First-principles data

Formula; Space group; Case; Method; Result
ordered Mg0.2Zn0.8Se; I-4; (100) facet, 13.5 Å thick layer; GGA-PBEsol; electron affinity 4.53 eV
USb2O6; C2/m; 2D sheet, 1 monolayer; r2SCAN+D3(BJ); electron affinity 4.16 eV
TiWCo3Al3; P-4m2; Mn substituting for W, 1 in 4; GGA-PBEsol; "density of states within about 0.4 eV of the Fermi level 1.011 states/eV per atom; spin polarisation near the Fermi level -0.69 %; net spin moment of the cell 7.507 μB; largest spin moment on one atom 3.040 μB"
Sc3CoAu2; P4/mmm; Zn substituting for Au, 12.5% Zn; N12; "density of states within about 0.4 eV of the Fermi level 0.821 states/eV per atom; spin polarisation near the Fermi level -0.25 %; largest spin moment on one atom 0.110 μB"